- SnSi₄Ge₅ (I4̄): PET-OMAD-S (machine-learned potential) V/N 22.4 Å3/atom
- ferroelectric orthorhombic zirconium(IV) oxide: PET-OMAD-S (machine-learned potential) (remark: without LO-TO splitting) top zone-centre optical mode 699 1/cm [measured: ZrO2 (monoclinic, P21/c): highest zone-centre phonon = 757 cm⁻¹ (highest Raman-active mode, Raman spectroscopy)]
- Zn₂SSe (Pmn2₁): DFT-PBEsol E_f -0.74 eV atom⁻¹
- titanium(IV) oxide (TiO₂) (Fm3̄m), same cell size and shape as HfO₂: SevenNet-0 (machine-learned potential) Hill-averaged shear modulus G_H 48.97 GPa, Young's modulus E in the Hill approximation 131.6 GPa, elastic stiffness coefficient c11 387.8 GPa, elastic stiffness coefficient c12 16.05 GPa, elastic stiffness coefficient c44 10.69 GPa, Poisson's ratio (Hill) 0.343 [measured: unstrained TiO2 (phase not stated): shear modulus = 112 GPa (298 K, isotropic average from single-crystal elastic constants), Young's modulus = 280 GPa (typical, dense ceramic); unstrained TiO2 (rutile, P42/mnm): Poisson's ratio = 0.28]
- Ta₂WC₃ (C2/m), biaxial ε_∥ = +1%, (001) plane: PET-OMAD-S (machine-learned potential) V/N 10.8 Å3/atom
- TaNbN₂ (P3̄m1), biaxial ε_∥ = -1.2%, (0001) plane: DFT-PBE V/N 10.5 Å3/atom
- rock-salt SrS (Fm-3m), +1% uniaxial strain along [001]: HSE03 computed lowest direct bandgap 3.754 eV [measured: unstrained SrS (NaCl type, Fm-3m): smallest direct gap = 4.83 eV (single crystal, 2 K, direct gap at X point)]
- SmNiFeSn2 (I-4m2), at 2 GPa: DFT-PBEsol magnetic moment per atom 1.59 μ_B/atom